Formula & Space group & Case & Functional & Remark & Result \\
\hline
MgLu3O & Pm-3m & - & DFT (PBEsol) & - & V/N 20 Å³/atom \\
orthorhombic BaIn2 & Imma & - & DFT (PBEsol) & - & V/N 31 Å³/atom \\
rhombohedral AsSeBr & R3m & - & PET-OMat-S+D3(BJ) (machine-learned potential) & without LO-TO splitting & ω_max(Γ) 262 cm-1 \\
tetragonal TiHfCN & I-4m2 & - & r2SCAN meta-GGA & - & electronic density of states near the Fermi level (within about 0.2 eV) 0.291 states/eV per atom \\
tetragonal Cu2ZnCl4 & P-42m & - & r2SCAN meta-GGA & - & static dielectric constant ε0 6 \\
tetragonal TaRhCoZn & I-4m2 & external pressure of 10 GPa & r2SCAN meta-GGA & - & relative volume change -3.893 % \\
trigonal TiPt2Se3Te3 & P3m1 & - & rVV10 & - & second-order elastic constant C33 44.89 GPa; second-order elastic constant C44 21.73 GPa; Poisson's ratio (Hill) 0.267 \\
Sn3S5Se & P31m & +1.5% biaxial strain in the (0001) plane & rVV10 & - & calculated direct gap Eg,dir 0.650 eV \\
Mo3RhAl4 & Cmmm & - & r2SCAN meta-GGA & - & calculated bandgap energy 0.0 eV \\
tetragonal GeSiS4 & I-4 & - & DFT (PBEsol) & - & V/N 23 Å³/atom \\
cubic Hf3TaAs & Pm-3m & - & HSE06 hybrid DFT & - & bulk modulus K 128 GPa \\
zinc-blende BeSe & F-43m & (001)-plane biaxial strain: +1% & DFT-LDA & - & strain-induced change in total energy 1.487 meV atom⁻¹; average in-plane stress (tensile positive) 1.431 GPa \\
LaNi4Ge & Cmmm & - & PET-OMat-S (machine-learned potential) & without LO-TO splitting & ω_max(Γ) 279 cm-1 \\
tetragonal BaAu2O2 & I4_1/amd & - & PET-OMat-S (machine-learned potential) & - & lowest ω_opt(Γ) (< 0 if imaginary) 46.55 cm-1 \\
cubic Li3SbSe4 & P-43m & - & PET-OMat-S (machine-learned potential) & - & V/N 33 Å³/atom \\
InGaP2 & Cmmm & at 3 GPa & N12 & - & static dielectric constant ε0 11 \\
tetragonal Ti2TaZrN4 & I4/mmm & in the Ti2TaNbN4 lattice & DFT (PBEsol) & - & average nearest-neighbor distance 2.134 Å; Zr-site bond length averaged over the 6 nearest neighbours 2.161 Å \\
hexagonal AgAuAl2O4 & P-6m2 & - & TASK & - & directional harmonic mean hole mass ⟨1/mh*⟩⁻¹ 0.488 m_e \\
monoclinic Ca2ZnO3 & P2_1/m & - & AK13 & - & calculated direct gap Eg,dir 4.574 eV \\
gamma-Si3N4 & Fd-3m & uniaxial strain ∥ [001]: +1.6% & r2SCAN meta-GGA & - & strain-induced change in total energy 2.916 meV atom⁻¹; longitudinal stress in uniaxial tension (+) or compression (−) 7.235 GPa \\
orthorhombic Cr2InGaO8 & Imm2 & - & r2SCAN meta-GGA & - & V/N 10 Å³/atom \\
HfZrMoRh & P4mm & - & TPSS & - & electronic density of states near the Fermi level (within about 0.2 eV) 0.828 states/eV per atom; mean magnitude of the group velocity on the Fermi surface 3.386 10⁵ m/s \\
Al5GaSn & P4/mmm & on the lattice of Mg5GaSn & OFR2 & - & electronic density of states near the Fermi level (within about 0.2 eV) 0.456 states/eV per atom \\
monoclinic CsHSe & Pm & - & AK13 & - & conduction-band effective mass 0.61 m_e \\